Calculated properties

EuGaF6 [Fm-3m] by r2SCAN => calculated band gap 0.83 eV
La2FeNi3As4 [P-4m2] by r2SCAN => bulk modulus 115 GPa
In4GaSn [C2/m] by r2SCAN => states at the Fermi level 0.42 per eV per atom
SrEuAg2Te2F2 [P4mm] by r2SCAN => mean Bader basin volume (Ag) 20.6 Å³, mean Bader basin volume (Sr) 18.1 Å³, mean Bader basin volume (Eu) 19.8 Å³, mean Bader basin volume (Te) 36.3 Å³, mean Bader basin volume (F) 14.2 Å³
Zr4Ag3 [I4/mmm] by r2SCAN => absorption of a small sphere in water (400 to 700 nm) 13 μm²/μm³, absorption of a small sphere in water (700 to 1350 nm) 4.5 μm²/μm³
Sc3Co [Pnma] by r2SCAN => states at the Fermi level 1.07 per eV per atom
ordered Hf0.25Zr0.75Co2 [R3m] by r2SCAN => log moment slope with log volume 1.72, hydrostatic bulk modulus 170 GPa
Gd2GaGe [Amm2] by r2SCAN => mean Bader charge (Gd) 1.35 e, mean Bader charge (Ga) -1.15 e, mean Bader charge (Ge) -1.56 e
Ca2Rh4CuSb3 [P-4m2] by r2SCAN => volume 20.0 Å³/atom
TlPbNdBr6 [P-31c] by r2SCAN+rVV10 => electron mass (in the ab plane) 3.8 m_e, electron mass (along c) 1.8 m_e
Ag6W3O8(TeO3)4 [C2/c] by r2SCAN+SOC => r2SCAN gap with the coupling 2.69 eV
BaPd3Au9 [C2/m] by r2SCAN => field gradient Vzz (Ba) 1.40 ×10²¹ V/m², field gradient's asymmetry (Ba) 0.72, quadrupole coupling size (Ba) 8.01 MHz, highest NQR line (Ba) 4.33 MHz